First-principles data

compound, system, theory, remark, segregation energy from the same sort of site in bulk TiSi2 (negative if bound) at the most stable site [eV]
Co substitutionals on Si sites at the (113) TB in C54 TiSi2, "solute density 1.4 per nm², axis labels chosen so that a < b < c", RPBE, not checked against measurements, -2.41